Simulation summary

## trigonal hafnium diselenide (HfSe₂) (P3̄m1), cell parameters taken from HfS₂
revTPSS results
mean density of states in a window of roughly ±0.2 eV centred on EF: 0.110 states/eV per atom

## cubic Nb₆CoCu (Pm3̄), cell parameters taken from Mo₆CoCu
WC results
remark: doubtful: the average over energy may be far from the value at the Fermi level itself, and can even change the other way
mean density of states in a window of roughly ±0.2 eV centred on EF: 0.896 states/eV per atom

## trigonal NbGeCSi (P3m1)
PBEsol results
mean density of states in a window of roughly ±0.2 eV centred on EF: 0.345 states/eV per atom
⟨vF⟩: 5.871 10⁵ m/s

## hexagonal Cr₂PAs (P6̄m2), P = 4.5 GPa
PBEsol results
mean density of states in a window of roughly ±0.2 eV centred on EF: 0.735 states/eV per atom
spin polarization near the Fermi level: 19.09 %
largest local magnetic moment (spin contribution): 1.885 μ_B